Compound & Symmetry & Theory & Remark & top zone-centre optical mode [1/cm] \\
\hline
ordered AlAs0.5Sb0.5 & P-4m2, no. 115 & DFT-PBE & without LO-TO splitting & 348 \\